Calculated properties

## Rb3KZn2Pb2 in Pm, #6, -0.75% biaxial strain in the (001) plane
r2SCAN results
lattice constant a: 6.855 Å
lattice constant b: 6.638 Å
lattice constant c: 7.250 Å
density: 4.438 g/cm³
mean distance to the nearest neighbour: 3.233 Å
shortest distance from Zn to its first shell of neighbours: 2.654 Å

## HgMoIr2 in P4/mmm, #123
PBEsol results
remark: without LO-TO splitting
highest zone-center phonon frequency: 240 cm-1

## Rb2SeCl4Br2 in I4/mmm, #139
PET-OMat-S+D3(BJ) (machine-learned potential) results
bulk modulus: 14 GPa

## Y3Sc3RhPbSi in P-6, #174, -1.2% biaxial strain in the (0001) plane
AM05 results
calculated band gap: 0.00 eV